Computed values

amorphous Al2O3 surface bearing 7.2 OH groups per nm², reaction C3H9OSi* + H* → C3H10OSi at a full inhibitor layer of (diethylamino)trimethylsilane (bound by SiMe3(NEt2) + H* → SiC3H9* + C4H11N; 2.7 per nm²), A = 1.11 nm² per cell by transition-state theory on r2SCAN+rVV10 (remark: this method missed its lab check on layers' densities and losses; one patch of a glass that a learned potential made; the slab has a lower form) -> Arrhenius activation energy of the forward reaction (250 °C) 0.36 eV, log10 of the prefactor of the forward reaction in s⁻¹ (250 °C) 13.0, log10 of the rate constant of the forward reaction in s⁻¹ (250 °C) 9.5, log10 of the reverse rate constant in s⁻¹ (250 °C) 12.4, Arrhenius activation energy of desorption of the gaseous product (250 °C) 0.99 eV, log10 of the prefactor of desorption of the gaseous product in s⁻¹ (250 °C) 18.6